With HSE06 on r2SCAN geometries, we obtain for GaAlAs<sub>2</sub> (P-4m2) doped with zinc to 6.8×10²⁰ cm⁻³ (6.25% of the aluminum sites) (ordered alloy, periodic array of neutral dopants, at the undoped r2SCAN lattice, no spin-orbit coupling) (remark: not checked against measurements) a Fermi level below the valence band edge (undoped host with as many holes in rigid bands) of 0.188 eV and a density of states at the Fermi level (undoped host with as many holes in rigid bands) of 5.7e+21 per eV per cm³.
Calculations on ZnSe:Cu (F-43m, [Cu] = 1.4×10²¹ cm⁻³, 6.25% of the Zn sublattice) (periodic array of neutral dopants, at the undoped r2SCAN lattice, no spin-orbit coupling) with HSE06 on r2SCAN geometries (remark: not checked against measurements) yield a Fermi level below the valence band edge (undoped host with as many holes in rigid bands) of 0.231 eV and a density of states at the Fermi level (undoped host with as many holes in rigid bands) of 9.2e+21 per eV per cm³.
Calculations on InSb (F-43m) with Cd replacing 3.12% of the In atoms (4.5×10²⁰ cm⁻³) (periodic array of neutral dopants, at the undoped r2SCAN+rVV10 lattice, no spin-orbit coupling) with r²SCAN (remark: not checked against measurements) yield a Fermi level below the valence band edge (undoped host with as many holes in jellium) of 0.199 eV.
With r2SCAN on r2SCAN+rVV10 geometries, we obtain for P-doped 2H-MoSe<sub>2</sub> (P63/mmc) with 1% of Se sites substituted (3.2×10²⁰ cm⁻³) (bulk layered crystal, periodic array of neutral dopants, at the undoped r2SCAN+rVV10 lattice, no spin-orbit coupling) (remark: not checked against measurements) a Fermi level below the valence band edge of 0.136 eV and a Fermi level below the conduction band edge of 1.086 eV.
Calculations on Sb-doped 2H-WSe<sub>2</sub> (P63/mmc) with 1% of Se sites substituted (3.2×10²⁰ cm⁻³) (bulk layered crystal, periodic array of neutral dopants, at the undoped r2SCAN+rVV10 lattice, no spin-orbit coupling) with TASK on r2SCAN+rVV10 geometries (remark: not checked against measurements; the sampled k-points may miss some valleys) yield a Fermi level below the valence band edge (undoped host with as many holes in jellium) of 0.210 eV.
With TASK on r2SCAN geometries, we obtain for InSb (F-43m) with C on 3.12% of the Sb sites (4.5×10²⁰ cm⁻³) (periodic array of neutral dopants, at the undoped r2SCAN+rVV10 lattice, no spin-orbit coupling) (remark: not checked against measurements) a Fermi level below the valence band edge (undoped host with as many holes in jellium) of 0.210 eV.
With HSE06 on r2SCAN geometries, we obtain for beryllium-doped silicon (Fd-3m) with a substitutional dopant concentration of 3.9×10²⁰ cm⁻³ (0.781 at.%) (periodic array of neutral dopants, at the undoped r2SCAN lattice, no spin-orbit coupling) (remark: not checked against measurements) a Fermi level below the valence band edge (undoped host with as many holes in jellium) of 0.259 eV.
Calculations on CdTe (F-43m) with Li replacing 6.25% of the Cd atoms (9.0×10²⁰ cm⁻³) (periodic array of neutral dopants, at the undoped r2SCAN+rVV10 lattice, no spin-orbit coupling) with LAK on r2SCAN geometries (remark: not checked against measurements) yield a Fermi level below the valence band edge (undoped host with as many holes in rigid bands) of 0.197 eV and a density of states at the Fermi level (undoped host with as many holes in rigid bands) of 7.2e+21 per eV per cm³.